the Co(CO)3(NO)* → Co(CO)2(NO)* + CO* step on a mixed Co/Si-terminated CoSi(100) slab carrying 6.8 co-adsorbed Cl per nm² (1.17 nm² cell) was studied in RPBE//rev-vdW-DF2 (remark: the surface itself rearranges; the layer rearranges into a higher form than its reference, and a lower one may exist), where its Ea,app (from the gas-phase reactant) equals 2.47 eV.
A gain peak (mostly the bend of CH bonded to two C and Ru) in the infrared difference spectrum (after less before, reacting groups only, field normal to the surface, 20 cm-1 line width) of the step Ru(EtCp)2 → C14H17Ru* + H* (Ru(EtCp)2 dissociates at a C-H bond of an ethyl's CH3) on bare Ir(111) surface (1.0 nm² cell) was studied in r²SCAN+rVV10 (remark: such values missed their lab check in r2SCAN+rVV10; the product may have lower forms), where its band position (harmonic approximation) equals 1248 cm⁻¹.
An As interstitial in monoclinic Ga2O3 (charge +5, no free-carrier scattering, 1e20 defects/cm³, averaged over directions) was studied in HSE06 (partly with r²SCAN force constants) + T-matrix and Boltzmann transport (remark: the same calculation in r2SCAN missed its lab check on dopants that give free carriers; the defect's scattering is probably a little low), where its κL at 200 K equals 14.2 W m⁻¹ K⁻¹, its κL at 400 K equals 8.06 W m⁻¹ K⁻¹ and its κL at 600 K equals 5.87 W m⁻¹ K⁻¹.
substitutional C on the O site plus added F near the a-SiO2/a-InGaZnO4 heterointerface (interface model 2) (3.7 Å into the amorphous InGaZnO4 from interface 1) was studied in HSE06 (remark: one site in one model), where its total spin magnetisation in charge state +3 equals 0.00 μ_B.
Within HSE06, a pair made of a Ga substitutional on Si and an As substitutional on Si in quartz (SiO2) (space group No. 154) (charge -1, spin 1/2, about C1 symmetry, nucleus: As with 4 O at 1.69 to 1.88 Å, part of the defect and with the most spin) (remark: this charge is never the stable one) is found to have a CQ(⁷⁵As) of -131 MHz, a nuclear quadrupole coupling asymmetry η of 0.10, a local spin population from Voronoi analysis of 0.381 electrons, a s-orbital spin population in the atom's PAW sphere of 0.164 electrons, a site-projected net spin of p character (PAW sphere) of 0.090 electrons and a d-orbital spin population in the atom's PAW sphere of 0.013 electrons.
Within HSE06 on r²SCAN geometries, an In atom (neighbours O at 2.08, 2.08, 2.21, 2.24, 2.32 and 2.45 Å; nearest metal Zn at 2.96 Å; 7.18 Å from the defect) at an O vacancy holding one H (charge 0; as H on metal; the missing O was bonded to 2 Ga and 1 Zn; nearest metals Ga at 1.5 Å, Zn at 2.0 Å, In at 3.0 Å, Zn at 3.2 Å and Zn at 3.3 Å) in amorphous In-Ga-Zn oxide (In:Ga:Zn = 1:1:2) (remark: not checked against measurements; a learned potential made the glass; this method's Ga and In couplings were 30 to 70% too small in two measured radicals; the isotropic part lacks core polarization; this form is never the stable one in HSE06) is found to have a ¹¹⁵In Fermi contact hyperfine coupling of 59.4 MHz, a ¹¹⁵In HFCC (smallest-magnitude principal component) of 57.4 MHz, a second-strongest principal hyperfine coupling to the indium-115 nucleus of 57.5 MHz and a largest-magnitude eigenvalue of the In-115 hyperfine matrix of 63.3 MHz.
An O atom (bonded to 3 In and 1 Zn; 3.96 Å from the defect) at interstitial H (charge -1; as a hydroxyl; nearest metals Zn at 2.2 Å, In at 2.3 Å, In at 2.4 Å, In at 2.6 Å and Zn at 2.7 Å) in amorphous oxide of In and Zn in the atomic ratio 2:1 was studied in HSE06 on r²SCAN geometries (remark: such values missed their lab check; a learned potential made the glass; it may ionize in a larger cell; metals trap two of the electrons, and in HSE06 such forms are almost never as stable as charge +1; includes a lasting rearrangement of the glass), where its oxygen-17 quadrupolar coupling C_Q equals 3.47 MHz.
A Zn vacancy in zinc-blende ZnS (space group No. 216) (charge -2, atom: S with 3 Zn at 2.26 Å, 2.2 Å from the defect) was studied in PBEsol ΔSCF on r²SCAN geometries (remark: such values missed their lab check, which had only other elements), where its ΔBE(S 2p) vs. defect-free bulk equals -1.51 eV.
A C atom (in C6H16NSi; bonded to H, N and 2 C; one of 2 alike) of reacted SiH3(NiPr2) (split into C6H16FNSi (with F from the slab, with no bond to the surface) and H (on Si)) on F-terminated Si(100)-(2×1) (one F per dimer atom) (coverage 0.85 per nm²) was studied in r²SCAN ΔSCF on r²SCAN+rVV10 geometries (remark: its lab check passed, but had no case like this; other products may be lower), where its C 1s core-level binding energy (CLBE, from the surface's pre-adsorption vacuum level, aligned to one measured peak) equals 291.31 eV.
Within RPBE//r²SCAN+rVV10, the etch step (*N)(*O)2SiF + HCl(g) → (*O)2SiClF···*NH (HCl adding across the Si-N back bond) on a-Si2N2O with coverages of 1.7 nm⁻² for NH2, 3.4 nm⁻² for OH and 3.4 nm⁻² for NH (at the Si that starts bonded to F at 1.59, O at 1.62, O at 1.62 and N at 1.70 Å, 1.18 nm² cell) (remark: not checked against measurements; one patch of a glass that a learned potential made; one site of one small amorphous model; the surface is metastable, as it has a lower form) is found to have a reaction energy at the most favourable site found (product relative to separated reactants) of 0.24 eV.
missing O atom near the interface of amorphous ZrO2 with amorphous Al2O3 (0.9 Å into the amorphous Al2O3 from interface 1) was studied in HSE06 (remark: one site in one model; shallow levels aren't counted; includes a wider rearrangement of the stack; a lower structure may be missing), where its preferred charge state for a Fermi level at the valence band top of amorphous ZrO2 equals 2 e and its thermodynamically stable charge state for EF at the a-ZrO2 CBM equals 0.00 e.
The band of the bend of CH bonded to two C and Ru (mixed with the skeletal bend at CH bonded to two C and Ru; the 4th highest in wavenumber of 5 such; 11 modes per cell) at the reacting site after the step RuCp2 → C10H9Ru* + H* (RuCp2 dissociates at a C-H bond of a ring) on ruthenium(0001) carrying a quarter monolayer of oxygen in hcp hollows, (2×2) (1.0 nm² cell) was studied in PBEsol (remark: such values missed their lab check in r2SCAN+rVV10; the product may have lower forms), where its intensity-weighted band centre (harmonic) equals 804 cm⁻¹.
Within PBEsol on rescaled r²SCAN geometries, a free-standing 1 nm diameter [0001] nanowire of Re (space group P63/mmc) (24 atoms per repeat) (remark: not checked against measurements) is found to have an E − E_bulk per atom at 0 K of 1.293 eV per atom and a (E − E_bulk)/A at 0 K (A the nominal surface area) of 3.56 J/m^2.
Within HISS, vacant O site near the junction of Si2N2O with the (001) surface of Si (4.5 Å into the amorphous Si2N2O from interface 1, at a site bonded to 2 Si, Fermi level at the VBM of Si, against O2 molecules) (remark: one site in one model; not checked against measurements) is found to have a formation energy of the defect with charge q = 0 of 4.87 eV.
Within PBEsol + harmonic transition-state theory on rescaled r²SCAN geometries and vibrations, B migration by the interstitial mechanism in Ti2AlN (space group P63/mmc) (in the fastest direction, within the (001) plane, under 1 bar each of B2H6 and H2, as if the solution stayed dilute and no compound formed) (remark: not checked against measurements) is found to have a log10 P (permeability in atoms/m/s, T = 100 °C) of 1.1.
monolayer SnSe2 on a polar monolayer of α-In2Se3-type Ga2Se3 (1×1 on 1×1 cells, the polar layer strained to fit, as the polar layer's dipole switches from away from SnSe2 to toward it) was studied in r²SCAN+rVV10 (remark: not checked against measurements; rough, as the gap is nearly or fully closed), where its change in the electrostatic potential step ΔV (vacuum above minus vacuum below) equals 2.417 V.